DFT results

| compound | space group | system | functional | remark | result |
|---|---|---|---|---|---|
| C2H8N2 | P21/c | at 2 GPa | rVV10 | - | calculated smallest direct gap 4.283 eV |
| Mg2SnTe4 | I-42m, No. 121 | - | GLLB-SC | - | hole mass (harmonic mean over directions) 0.531 m_e |
| germanium(IV) oxide | P2_1/c, No. 14 | - | DFT-PBEsol | doubtful | hole mass (harmonic mean over directions) 6.965 m_e |
| Hf2VS2Se4 | P-3m1, No. 164 | - | DFT (LDA) | - | density of states within about 0.2 eV of the Fermi level 0.264 states/eV per atom; spin polarisation near the Fermi level 65.14 %; largest spin moment on one atom 1.125 μB |
| TiPt2CoGe2 | P-6m2, No. 187 | at 9 GPa | DFT-r2SCAN | - | net magnetic moment 0.3 μB per atom |
| C7H7NO3S | P-1, No. 2 | at 4 GPa | HSE06+D3(BJ) | - | calculated band gap 2.7 eV |
| ordered Sn0.75Ge0.25O2 | Immm, No. 71 | - | DFT-PBEsol | - | median energy of the optical transitions 8.318 eV |
| PbGeTe6 | P4/mmm, No. 123 | - | DFT-r2SCAN | - | volume 32 Å³ per atom |
| Zr2Ni12Si7 | P-3, No. 147 | - | DFT-HSE06 | - | density of states within about 0.4 eV of the Fermi level 0.347 states/eV per atom |
| alpha-CF4 | C2/c | at 1.5 GPa | rVV10 | - | calculated band gap 9.3 eV |
| CaInAlSe4 | I-4, No. 82 | -1% biaxial strain in the (100) plane | SevenNet-l3i5+D3(BJ) (machine-learned potential) | - | energy relative to the unstrained cell 0.843 meV/atom; mean in-plane stress, positive in tension -0.493 GPa |
| Ba2LiAuIn4 | Amm2, No. 38 | - | PET-OMat-S (machine-learned potential) | - | bulk modulus 33 GPa |
| Ta3B2 | P4/mbm | +1% uniaxial strain along [100] | r²SCAN+rVV10 | - | density of states within about 0.2 eV of the Fermi level 0.243 states/eV per atom |
| MgZn3SeTe3 | R3m, No. 160 | - | B1WC | - | calculated smallest direct gap 2.311 eV |
| Mg3Pt2Ga4 | C2/m | - | PET-OMat-S (machine-learned potential) | - | formation energy -0.5 eV per atom |
| TiSeS4 | P2/m | -3.6% biaxial strain in the (100) plane, other dimensions held | DFT (LDA) | doubtful: it relaxed to a cell whose proportions differ from the given one's by over 8% | energy relative to the unstrained cell 31.18 meV/atom; mean in-plane stress, positive in tension -7.957 GPa |